## otherwise H-covered Si(001)-2×1, reaction Ge2H6(g) → GeH3* + GeH3* (dissociative adsorption; GeH3 goes to the Si atom and GeH3 to the Ge atom) at the two atoms of one dimer (bare Si and bare Ge), 2.36 nm² cell
r2SCAN+rVV10 results
remark: this method missed its lab check on barriers; a lower path may exist
activation barrier (from the adsorbed state): 0.74 eV
transition-state energy (relative to the separated reactants): 0.19 eV
overall barrier (largest rise from any state to a later one): 0.74 eV